Computed values

| Crystal | Symmetry | Theory | Remark | Result |
|---|---|---|---|---|
| InRh2Zn | No. 123 | r2SCAN meta-GGA | - | elastic constant (C11) 303 GPa; elastic constant (C12) 94.8 GPa; elastic constant (C13) 145 GPa; elastic constant (C33) 257 GPa; elastic constant (C44) 106 GPa; elastic constant (C66) 55.9 GPa |
| Ge3Nd2Zn6 | No. 189 | r2SCAN meta-GGA | - | elastic constant (C11) 168 GPa; elastic constant (C12) 49.3 GPa; elastic constant (C13) 46.1 GPa; elastic constant (C33) 156 GPa; elastic constant (C44) 57.0 GPa |
| Ba13In2 | No. 2 | r2SCAN meta-GGA | - | elastic constant (C44) 5.2 GPa; elastic constant (C55) 4.9 GPa; elastic constant (C66) 6.2 GPa; elastic constant (C14) 0.9 GPa; elastic constant (C15) -1.1 GPa; elastic constant (C16) -0.7 GPa |
| B3Co4 | No. 15 | r2SCAN meta-GGA | - | elastic constant (C46) -12.9 GPa |
| CsCl-type MgPd | Pm-3m | r2SCAN meta-GGA | elastically unstable | elastic constant (C11) 95.3 GPa; elastic constant (C12) 108 GPa; elastic constant (C44) 58.7 GPa |
| Ge3La2Ni4Pt | No. 115 | r2SCAN meta-GGA | - | elastic constant (C11) 181 GPa; elastic constant (C12) 80.2 GPa; elastic constant (C13) 115 GPa; elastic constant (C33) 167 GPa; elastic constant (C44) 43.6 GPa; elastic constant (C66) 25.1 GPa |
| Ga2Te2Y7 | No. 44 | r2SCAN meta-GGA | - | elastic constant (C44) 28.9 GPa; elastic constant (C55) 45.2 GPa; elastic constant (C66) 49.7 GPa |
| F6HgV | No. 148 | r2SCAN meta-GGA | - | elastic constant (C15) -8.1 GPa |
| BHNa2O3 | No. 62 | r2SCAN meta-GGA | - | elastic constant (C44) 1.0 GPa; elastic constant (C55) 24.7 GPa; elastic constant (C66) 13.4 GPa |
| Ca2MoO6Ta | No. 11 | r²SCAN+U | - | elastic constant (C44) 84.8 GPa; elastic constant (C55) 114 GPa; elastic constant (C66) 69.7 GPa; elastic constant (C15) 13.2 GPa; elastic constant (C25) -3.9 GPa; elastic constant (C35) -6.4 GPa |
| C4H20FO4P | I41/a | r²SCAN+rVV10 | - | elastic constant (C16) -1.1 GPa |
| C8H32N4O16P4 | No. 2 | r²SCAN+rVV10 | - | elastic constant (C11) 35.5 GPa; elastic constant (C12) 14.8 GPa; elastic constant (C13) 15.2 GPa; elastic constant (C22) 30.8 GPa; elastic constant (C23) 9.4 GPa; elastic constant (C33) 38.7 GPa |